HSE06 on r²SCAN geometries predicts that an O atom (bonded to 2 In and 1 Ga; 3.17 Å from the defect) at interstitial H (charge -1; as H on metal; nearest metals In at 1.8 Å, In at 1.9 Å, Ga at 2.8 Å, In at 3.4 Å and Ga at 3.5 Å) in amorphous InGaZnO_x (In/Ga/Zn molar ratio 2/1/1) (remark: such values missed their lab check; a learned potential made the glass; usually not the lowest form at this charge) has a ¹⁷O QCC (C_Q) of -3.85 MHz.

RPBE predicts that oxygen vacancy near the a-HfO2/a-InGaZn4O7 interface (1.8 Å into the amorphous HfO2 from interface 1, total charge 0, reaction: the O vacancy + H2 → 2 H on its cations) (remark: one path at one site in one model; may include a change elsewhere in the stack; not checked against measurements) has a reverse reaction barrier of 1.29 eV.

LDA gives wurtzite Al0.75Sc0.25N with Ga on 8.33% of the cation sites ((0001) film at -2% biaxial strain, one quasi-random Al32Sc12Ga4N48 cell) (remark: not checked against measurements) an a-axis lattice parameter of 3.140 Å and a lattice constant c of 5.078 Å.

DD-RSH-CAM predicts that a C_O center in bixbyite yttrium sesquioxide (remark: the host's gap may be too wide) has an ε(-1/-2) − Ev of 5.29 eV and an Ec − ε(-1/-2) of 1.79 eV.

r2SCAN predicts that a Zn atom (bonded to 4 O; 3.83 Å from the defect) at an O vacancy holding one H (charge +1; as H on metal; the missing O was bonded to 3 In and 1 Zn; nearest metals Zn at 1.8 Å, In at 2.1 Å, In at 2.5 Å, In at 2.6 Å and Zn at 3.6 Å) in amorphous InGaZnO_x (In/Ga/Zn molar ratio 3/1/2) (remark: such values missed their lab check; a learned potential made the glass) has a ⁶⁷Zn quadrupole coupling C_Q (eQV_zz/h) of 13.8 MHz and a quadrupole asymmetry parameter η of 0.43.

transition-state theory on RPBE//r²SCAN+rVV10 predicts that the reaction SiH4(g) → SiH3* + H* (dissociative adsorption; SiH3 goes to the Ge atom and H to the Si atom) at the two atoms of one dimer (bare Si and bare Ge) on H/Si(001)-(2×1), H-covered everywhere but the reaction site (2.36 nm² surface cell) (remark: r2SCAN+rVV10 missed its lab check on barriers) has a base-10 logarithm of the per-site rate (s⁻¹, per free site) of barrier crossing from the gas at 1 Torr and 400 °C of -0.6, a base-10 logarithm of the per-site rate (s⁻¹, per free site) of barrier crossing from the gas at 1 Torr and 600 °C of 0.3, a base-10 logarithm of the per-site rate (s⁻¹, per free site) of barrier crossing from the gas at 1 Torr and 800 °C of 0.9 and a base-10 logarithm of the per-site rate (s⁻¹, per free site) of barrier crossing from the gas at 1 Torr and 1000 °C of 1.3.

HSE06 on r²SCAN geometries gives an O atom (bonded to 1 In, 1 Ga and 1 Zn; 2.59 Å from the defect) at an O vacancy (charge 0; the missing O was bonded to 3 In and 1 Ga; nearest metals Ga at 1.7 Å, In at 2.2 Å, In at 2.5 Å, In at 2.6 Å and Zn at 3.1 Å) in amorphous In-Ga-Zn oxide (In:Ga:Zn = 1:3:2) (remark: such values missed their lab check; a learned potential made the glass) a ¹⁷O QCC (C_Q) of 5.83 MHz.

ωB97X-D3(BJ) predicts that the transition state for the gas-phase ligand-exchange reaction IrF6 + AlCl3 → IrClF5 + AlCl2F (quartet path) has a r(Al–F) for the bond being formed of 1.67 Å and a Mayer bond order (MBO) of the Al–F bond being formed of 1.03.

binary-encounter-Bethe (BEB) theory on Hartree-Fock orbitals with an ωB97M-V threshold predicts that gaseous InH3(CO) (name: carbonyltrihydridoindium) (remark: not checked against measurements) has an electron-impact total ionization cross section (TICS) at 100 eV of 7.81 Å², an electron-impact total ionization cross section (TICS) at 200 eV of 6.44 Å², an electron-impact total ionization cross section (TICS) at 500 eV of 3.98 Å² and an electron-impact total ionization cross section (TICS) at 1000 eV of 2.48 Å².

ωB97X-D3(BJ) predicts that gaseous LuF3⁻ (doublet, anion of: lutetium trifluoride) has a Lu(center)–F(ligand) distance of 2.009 Å and a bond angle ∠(F–Lu–F) of 109 degrees.

transition-state theory on r²SCAN-D4//PBE0-D3(BJ) predicts that the gas-phase reaction Ru(acac)3 + H2 → RuH(acac)2 + Hacac (acac: acetylacetonato) (remark: not checked against measurements; the saddle lies below the separated products; oxidative addition wasn't searched) has a log10 k_eff (s⁻¹) per molecule at 100 Pa co-reactant pressure and 200 °C of -6.9, a log10 k_eff (s⁻¹) per molecule at 100 Pa co-reactant pressure and 300 °C of -5.0 and a log10 k_eff (s⁻¹) per molecule at 100 Pa co-reactant pressure and 400 °C of -3.6.

r²SCAN with spin–orbit coupling predicts that zirconium dodecaboride (Fm-3m) (after r2SCAN structural relaxation) has a Sharvin conductance per unit area through the (001) plane of 0.505 ×10¹⁵ S/m², a Sharvin conductance per unit area through the (110) plane of 0.578 ×10¹⁵ S/m² and a Sharvin conductance per unit area through the (111) plane of 0.598 ×10¹⁵ S/m².